Calculated properties

wurtzite BeO, B–B complex (B_Be–B_Be), charge -2; r2SCAN (remark: such values missed their lab check, which had only other elements); initial-state Be 1s BE shift vs. pristine bulk (one atom, 3.4 Å from defect center): -1.61 eV; initial-state Be 1s BE shift vs. pristine bulk (one atom, 3.5 Å from defect center): -0.40 eV; initial-state Be 1s BE shift vs. pristine bulk (one atom, 3.6 Å from defect center): -0.87 eV